Calculated properties

[r2SCAN+rVV10] tetragonal ZnV2Te4 (I41/amd, tetragonal): Vzz at the Zn nucleus = -1.15 ×10²¹ V/m², asymmetry parameter of the electric field gradient at Zn = 0.00, absolute value of the nuclear quadrupole coupling constant of zinc = 3.38 MHz, frequency of the uppermost Zn NQR line = 1.02 MHz, Vzz at the V nucleus = -5.02 ×10²¹ V/m², asymmetry parameter of the electric field gradient at V = 0.81
[r2SCAN+rVV10] orthorhombic Sr2Mg3Bi4 (Cmce, orthorhombic): calculated band gap = 0.00 eV